At the ωB97X-D3(BJ) level, the transition state of the gas-phase oxidative addition Co(CO)3 + HCl → CoHCl(CO)3 (doublet path) shows a magnitude of the imaginary frequency of 412 cm-1, a total Hirshfeld charge on the first reactant's atoms of -0.15 e and a net spin population on the first reactant's atoms of 0.99.